| formula | space group | system | method | remark | result |
|---|---|---|---|---|---|
| V5Mo | Cmmm | (100) surface, 8.5 Å film | r²SCAN | - | density of states within about 0.2 eV of the Fermi energy 1.344 states/eV per atom |
| GdPtP | P-6m2 | (11-20)-oriented surface, 8.2 Å thick film | HSE | - | net spin moment 2.36 Bohr magnetons per atom |
| Zn3Ga2Ge3N8 | P-4 | neutral Ge vacancy (site 2 of 2), 32-atom cell | r²SCAN | - | theoretical widest DOS gap near the Fermi level E_F 0.635 eV; theoretical gap between the highest occupied and lowest unoccupied levels 0.000 eV |
| CaAu3Sn3 | P21/m | (010) surface, 7.0 Å film | r²SCAN | - | average nearest-neighbor distance ⟨d_NN⟩ 2.774 Å; film thickness (nucleus to nucleus) 5.732 Å; shortest interatomic distance 2.712 Å |
| Ti5O9 | P-1 | Mg substituting for Ti (site 1 of 6), 1 in 10 | r²SCAN | - | lattice parameter a 5.566 Å; lattice parameter b 7.114 Å; c 8.444 Å; mean distance between the dopant and its 6 nearest neighbours 2.071 Å; change in average atomic volume -0.576 % |
| Hf2Sn | - | thin film exposing the (001) face, ~14 Å thick, outermost Hf replaced by Ti | GGA-PBEsol | - | density of states within about 0.2 eV of the Fermi energy 1.791 states/eV per atom |
| AgSn4Sb5 | I4/mmm | neutral tin-on-silver antisite defect (SnAg), 50-atom cell, μ_i = μ_i(pure element) | r²SCAN | doubtful: the cells may differ in a second way, such as a distortion that only some of them made, so their differences needn't come from the stated change | defect formation enthalpy ΔH_f -0.72 eV |
| MgLaNO | Pca21 | (100)-oriented surface, 14.2 Å thick film | HISS | - | theoretical bandgap energy 2.86 eV |
| CdInGaO4 | Cm | - | PBEsol+U | - | theoretical widest DOS gap near the Fermi level E_F 0.316 eV; theoretical gap between the highest occupied and lowest unoccupied levels 0.316 eV |
| LaPO4 | P21/c | neutral interstitial hydrogen atom (H_i), 24-atom host supercell | r²SCAN | - | maximum host-atom displacement 0.349 Å |
| LaNiBi | F-43m | neutral nickel self-interstitial (Ni_i), 24-atom host supercell | DSH | doubtful | theoretical gap between the highest occupied and lowest unoccupied levels 0.092 eV |
| CaScCuSe3 | Cmcm | zinc substituting for copper (ZnCu), substitution level 1/6 | HSE | - | theoretical widest DOS gap near the Fermi level E_F 1.530 eV; theoretical gap between the highest occupied and lowest unoccupied levels 0.000 eV |
| Ta4Os3Ru | C2 | - | GGA-PBEsol | - | heat of formation -0.16 eV/atom |
| Y3In2N5 | Immm | - | r²SCAN | - | lattice parameter a 3.406 Å; lattice parameter b 4.838 Å; c 16.89 Å; density ρ 6.757 g/cc; average nearest-neighbor distance ⟨d_NN⟩ 2.388 Å; average distance from In to its 6 nearest neighbors 2.404 Å |
| NbWGe4 | C2/m | - | DFT-LDA | doubtful: it includes the strain energy of another functional's geometry | heat of formation -0.18 eV/atom |
| C15 Laves phase TaV2 | - | hafnium substituting for tantalum (Hf_Ta), substitution level 1/8 | revTPSS | - | density of states within about 0.4 eV of the Fermi energy 1.442 states/eV per atom |
| Cd4STe3 | Pmn21 | - | HSE | - | theoretical widest DOS gap near the Fermi level E_F 1.585 eV; theoretical gap between the highest occupied and lowest unoccupied levels 1.585 eV |
| Hf2ZrNi | P4/mmm | (110) surface, 8.9 Å film | r2SCAN+rVV10 | - | density of states within about 0.2 eV of the Fermi energy 0.921 states/eV per atom |
| Hf2SeTe3 | Pm | ultrathin sheet, number of layers: 3 | DFT-LDA | - | density of states within about 0.2 eV of the Fermi energy 0.197 states/eV per atom |
| YScSe2 | P-3m1 | - | PET-OMat-S (machine-learned potential) | - | V/N 22.8 Å^3/atom |
| LaNiCuAl2 | P4/nmm | - | optB86b-vdW | doubtful: it includes the strain energy of another functional's geometry | heat of formation -0.47 eV/atom |
| Rh2In3 | P-3m1 | (0001)-oriented surface, 21.9 Å thick film | TASK | - | work function φ 4.14 eV |
| NaLiTe | P-62m | - | GGA-PBEsol | - | elastic stiffness constant C13 14.90 GPa; elastic stiffness constant C33 54.06 GPa; elastic stiffness constant C44 17.92 GPa; polycrystalline Poisson's ratio ν (Hill average) 0.225 |
| MgAg2GeSe4 | I-4 | (100)-oriented surface, 5.9 Å thick film | HISS | - | ionization potential 6.41 eV |